Mg4 Sn3 (Immm, no. 71) by r2SCAN -> formation energy from the elements -0.1 eV per atom
Ca3 Ga4 Zn7 (C2/m, no. 12) by r2SCAN -> formation energy from the elements -0.4 eV per atom
Gd1 Li1 Si1 (P-62m, no. 189) by r2SCAN -> formation energy from the elements -0.6 eV per atom
Ca3PuO6 (R-3) by r²SCAN+U -> formation energy from the elements -3.2 eV per atom
F9 K1 S2 (P-1, no. 2) by r²SCAN+rVV10 -> formation energy from the elements -2.0 eV per atom
Ga1 La1 O8 V2 (P-3m1, no. 164) by r2SCAN -> formation energy from the elements -2.8 eV per atom
C14H20Br2O2 (P21/c) by r²SCAN+rVV10 -> formation energy from the elements -0.2 eV per atom
Li2GdTmF8 (I-4) by r2SCAN -> formation energy from the elements -4.1 eV per atom
Cl7 In1 Mg2 Rb2 (I4/mmm, no. 139) by r²SCAN+rVV10 -> formation energy from the elements -2.1 eV per atom
Ag1 Al1 Sn1 Te4 (I-4, no. 82) by r²SCAN+rVV10 -> formation energy from the elements -0.3 eV per atom
K2NaLiS2 (Ibam) by r2SCAN -> formation energy from the elements -1.3 eV per atom
La2 Mn2 O3 Se2 (I4/mmm, no. 139) by r2SCAN -> formation energy from the elements -2.5 eV per atom